Simulation summary

Within HSE06, a neutral Sr-on-Y antisite (site 1 of 3) in SrY3Zn4 (space group P4/mmm) (32-atom cell, from the pure elements) (remark: doubtful: it includes the strain energy of another functional's geometry) is found to have a defect formation energy of 0.8 eV.

A neutral Nd vacancy in NdH3O3 (space group P63/m) (28-atom cell, from the pure elements) was studied in r²SCAN (remark: doubtful: the cell isn't fully relaxed), where its defect formation energy equals 11.9 eV.